β-Si3N4(0001) with 6.0 surface NH2 and 6.0 surface NH species per square nanometre, reaction N-H* + Cu(acac)2 → N-Cu(acac)* + Hacac (first ligand exchange), 1.50 nm² surface cell by rev-vdW-DF2//r2SCAN+rVV10 (remark: r2SCAN+rVV10 missed its lab check on barriers; a higher saddle may lie on the way; the saddle covers only a later part of the step; the saddle covers only part of the step) => reverse barrier from the adsorbed products 0.02 eV
dangling bond of N3≡Ga• type near the SiO2 interface with both polar faces of Al0.25Ga0.75N, 0.6 Å into the Al0.25Ga0.75N from interface 1, the metal face, (0001), of Al0.25Ga0.75N against SiO2, total charge 0, reaction: among the atoms of Ga-H + HF, a step that breaks Ga-H and F-H and forms Al-F and H-H by r2SCAN+rVV10 (remark: one path at one site in one model; a more direct path may be much lower; an end point may not be fully relaxed; not checked against measurements) => activation energy of the reverse reaction 0.69 eV
bare α-quartz SiO2(0001), closed by siloxane bridges, reaction HfCl4 → HfCl3* + Cl* (dissociative adsorption), 1.44 nm² surface cell by ωB97M-V//r2SCAN+rVV10 (remark: r2SCAN+rVV10 missed its lab check on barriers; a lower path may exist; another bond may react more easily; may be largely strain; the saddle may be that of another motion) => reverse reaction barrier 0.52 eV
Si0.5Ge0.5(100)(2×1) with two H per dimer (one on each atom), etch step (*Si)Ge(OH)3 + H2O(g) + H2O(g) → *SiH + Ge(OH)4(g) + H2O(g) (H2O breaking the last Ge-Si back bond, with a second H2O as the proton's relay; once the site has reacted with 2 H2O), scission of the 2.39 Å bond at the Ge with starting bonds Ge-O 1.78, 1.79, 1.80 Å and Ge-Si 2.39 Å, in-plane cell area 1.22 nm² by rev-vdW-DF2//r2SCAN+rVV10 (remark: r2SCAN+rVV10 missed its lab check on barriers; a lower path may exist; may include the relief of strain in an etched pit; one random arrangement of the alloy) => reverse barrier from the adsorbed products 1.52 eV
Si(100)(2×1) with two H atoms per dimer (one on each Si), etch step (*Si)2(*SiH)Si• + IF5(g) → (*Si)2(*SiH)SiF + IF4(g) (the dangling bond taking F from IF5), 1.18 nm² surface cell by HSE06-D3(BJ)//r2SCAN+rVV10 (remark: this method missed its lab check on barriers; other bonds change too; semilocal DFT tends to lower or remove radicals' barriers) => reverse barrier from the adsorbed products 3.14 eV, overall reaction barrier, taken as the greatest climb from any state to a later one on the energy profile including desorption 1.54 eV
clean cation-polar (A) InP(111)-2×2 surface, reaction GaCl3(g) → GaCl2* + Cl* (dissociative adsorption; GaCl2 goes to the P atom and Cl to the In atom) at two bonded surface atoms (bare In and bare P), 1.80 nm² surface cell by ωB97M-V//r2SCAN+rVV10 (remark: r2SCAN+rVV10 missed its lab check on barriers; other bonds change too) => reverse reaction barrier 0.79 eV
near-interface Si dangling bond with three O back-bonds at SiO2/Si-strained Si0.75Ge0.25(001), 3.6 Å into the amorphous SiO2 from interface 2, total charge 0, reaction: Si-H + H2S → Si-SH + H2 by RPBE (remark: one path at one site in one model; the products have a lower arrangement; not checked against measurements) => activation energy of the reverse reaction 1.77 eV, total-energy change from initial to final state -0.22 eV
bare hexagonal La2O3(0001), reaction MoO2Cl2 → MoO2Cl* + Cl* (dissociative adsorption), 1.20 nm² surface cell by ωB97M-V//r2SCAN+rVV10 (remark: r2SCAN+rVV10 missed its lab check on barriers; a higher saddle may lie on the way; a lower path may exist; the saddle covers only a later part of the step; the saddle covers only part of the step) => reverse activation barrier, largest minimum-to-saddle rise 1.13 eV
Si DB backed by three C atoms near the 4H-SiC(11-20)/SiO2 interface, 0.8 Å into the 4H-SiC from interface 1, total charge 0, reaction: Si-H + H′2 → Si-H′ + HH′ by r²SCAN (remark: one path at one site in one model; an end point may not be fully relaxed; the path dips below its end; the products have a lower arrangement; the same calculation in HSE06 missed its lab check) => activation energy of the reverse reaction 2.51 eV, total-energy change from initial to final state 0.15 eV
model 3 of the (Si2O)≡Si• dangling bond near the Si(001)/SiO2 interface, 0.7 Å into the Si from interface 2, total charge 0, reaction: Si-H + H′2 → Si-H′ + HH′ by RPBE (remark: one path at one site in one model; the products have a lower arrangement; the same calculation in HSE06 missed its lab check) => activation energy of the reverse reaction 1.34 eV, total-energy change from initial to final state -0.01 eV
clean InN(0001)-2×2 with In adatoms, reaction H2(g) → H* + H* (dissociative adsorption; H goes to the In adatom and H to the In rest atom) at an adatom and the nearest rest atom (bare In and bare In), 1.30 nm² cell by rev-vdW-DF2//r2SCAN+rVV10 (remark: r2SCAN+rVV10 missed its lab check on barriers; its electronic state is in doubt; the path was followed in a higher electronic state) => reverse reaction barrier 1.03 eV
regular near-interface Ge–Ge bond in GeO2/Ge(001) model 2, 0.0 Å into the Ge from interface 1, total charge 0, reaction: Ge-Ge + HF → Ge-F + H-Ge by HISS (remark: one path at one site in one model; may include a change elsewhere in the stack; the products have a lower arrangement; not checked against measurements) => activation energy of the reverse reaction 1.31 eV, total-energy change from initial to final state 0.78 eV
chlorine-terminated m-HfO2(-111) with a Cl surface density of 9.2 nm⁻², ligand transfer Cl* + CF3COOH → CF3COO* + HCl, which hands CF3COO to a top Hf atom (originally bonded to 4 O and 3 Cl), 1.31 nm² surface cell by HSE06-D3(BJ)//r2SCAN+rVV10 (remark: r2SCAN+rVV10 missed its lab check on barriers; a far lower form of the product probably exists; a lower path may exist; includes the strain of a crowded layer) => reverse barrier from the adsorbed products 1.04 eV
fluorinated bixbyite In2O3(111) with 3.4 F/nm², ligand transfer F* + AlCl(CH3)2 → CH3* + AlFCl(CH3), which hands CH3 to a top In atom (originally bonded to 3 O and 3 F; already with 2 CH3 in place of as many F; already 2.7 Å from its original site), 1.78 nm² surface cell by r2SCAN+rVV10 (remark: this method missed its lab check on barriers; other bonds change too; the barrier may be largely the molecule's release from another site) => reverse barrier from the adsorbed products 1.30 eV
SiO2 on Si0.5Ge0.5(001) strained to Si, Si dangling bond (backed by two Si and one Ge, a centre of the Pb family) near the interface, 0.9 Å into the Si0.5Ge0.5 from interface 1, total charge 0, reaction: Si• + HF → Si-F + H by LC-ωPBE (remark: one path at one site in one model; the released atom ends up bonded, not free; an end point may not be fully relaxed; more than one step, with one saddle converged; the path dips below its end; not checked against measurements) => activation energy of the reverse reaction 1.38 eV
O vacancy near the interface of SiO2 on relaxed Si0.25Ge0.75(001), 1.4 Å into the amorphous SiO2 from interface 1, total charge 0, reaction: Si-Si + H2 → Si-H + H-Si by r²SCAN (remark: one path at one site in one model; the products have a lower arrangement; not checked against measurements) => activation energy of the reverse reaction 1.80 eV
clean GaN(11-20), reaction Mg(C5H5)2(g) → MgC5H5* + C5H5* (dissociative adsorption; MgC5H5 goes to the Ga atom and C5H5 to the N atom) at two top atoms that face each other across a trough (bare Ga and bare N), 1.14 nm² cell by ωB97M-V//r2SCAN+rVV10 (remark: r2SCAN+rVV10 missed its lab check on barriers; a higher saddle may lie on the way; a lower path may exist; crowded by its periodic images; one fragment hasn't reached its own site; the saddle covers only a later part of the step; the saddle covers only part of the step) => reverse reaction barrier 1.90 eV